The (10-10) surface of Y2MnGa3 in P63/mmc (9.5 Å film) was studied in hybrid DFT (HSE06), where its work function equals 3.10 eV. Within DFT (r2SCAN), the (110) surface of Ta4Nb2C5 in C2/m (9.0-Å-thick slab) is found to have a work function of 3.56 eV. The (100) surface of Pd3Se in Cmcm (11.5-Å-thick slab) was studied in TM, where its work function equals 4.25 eV. The (11-20) surface of YNbN2 in P63/mmc (6.3-Å-thick slab) was studied in DFT (PBEsol), where its work function equals 3.08 eV. Within HSE12s, the (11-20) surface of LaNiCuGa in R3m (6.3-Å-thick slab) is found to have a work function of 3.34 eV. Within HISS, the (110) surface of TaCoNiAl in F-43m (4.2-Å-thick slab) is found to have a work function of 4.75 eV. Phosphorus at the selenium position (3-fold site) in a sheet of PtTa2S2Se4 (25% P doping) was studied in hybrid DFT (HSE06) (remark: doubtful), where its work function equals 5.81 eV. The (101) surface of Ti2Pd3Ag in P4/mmm (11.0-Å-thick slab) was studied in DFT (r2SCAN), where its work function equals 4.18 eV. The (110) surface of Ta5RhPt4 in P4/mmm (7.9-Å-thick slab) was studied in r²SCAN+SOC, where its work function equals 4.61 eV. Within HSE12, the (100) surface of Hf3In4 in P4/mbm (15.2-Å-thick slab) is found to have a work function of 3.77 eV. The (010) surface of Pt4CuSn in C2/m (9.4-Å-thick slab) was studied in DFT (PBEsol), where its work function equals 5.43 eV. The (10-11) surface of TaNiSi in R-3m (6.6-Å-thick slab) was studied in MS-PBEl, where its work function equals 4.61 eV.